Calculated properties

DFT (PBEsol) gives ordered Cd₀.₂Zn₀.₈Te (space group No. 44) an E_form of -0.4 eV atom⁻¹.
r²SCAN+rVV10 predicts that Al₃Ni₅ (space group No. 229) has an E_form of -0.5 eV atom⁻¹.
PET-MAD-S 1.6 (machine-learned potential) gives Al₂B₅N₆P (space group No. 160) an E_form of -0.9 eV atom⁻¹.
hybrid DFT (HSE06) predicts that AgIr₂Mg₃ (space group No. 123) has an E_form of -0.4 eV atom⁻¹.
MS2 predicts that SnGeSi (space group No. 156) (remark: doubtful: it includes the strain energy of another functional's geometry) has an E_form of 0.1 eV atom⁻¹.
DFT (r2SCAN) predicts that InCdRbBr₆ (space group No. 149) has an E_form of -1.4 eV atom⁻¹.
hybrid DFT (HSE06) gives Cs2KRbAu2P2 (space group Pm) an E_form of -0.5 eV atom⁻¹.
BEEF-vdW predicts that Ti3Mo2 (space group R-3m) has an E_form of -0.1 eV atom⁻¹.
rev-vdW-DF2 predicts that BiLi₃Se₄ (space group No. 65) (remark: doubtful: it includes the strain energy of another functional's geometry) has an E_form of -0.7 eV atom⁻¹.
DFT (PBEsol) predicts that inverse perovskite InLa₃O has an E_form of -1.5 eV atom⁻¹.
PET-MAD-S 1.6 (machine-learned potential) gives ordered InGaGeTe₂.₅Se₀.₅ (space group No. 38) an E_form of -0.2 eV atom⁻¹.
DFT (r2SCAN) gives BiCa₂K₂As (space group No. 99) an E_form of -0.9 eV atom⁻¹.
MACE-MPA-0 (machine-learned potential) gives Ag₃ScY₂O₆ (space group No. 12) an E_form of -2.4 eV atom⁻¹.
DFT (LDA) gives Ag₃Hg₄ (space group No. 139) (remark: doubtful: it includes the strain energy of another functional's geometry) an E_form of 0.0 eV atom⁻¹. In experiments on Ag3Hg4 (phase not stated), the formation enthalpy is -0.7 kcal/mol.
hybrid DFT (HSE06) predicts that Na3CdF6 (space group R3) has an E_form of -2.3 eV atom⁻¹.
rMS-RPBEl predicts that In₂AgNi₂Pd (space group No. 65) has an E_form of 0.0 eV atom⁻¹.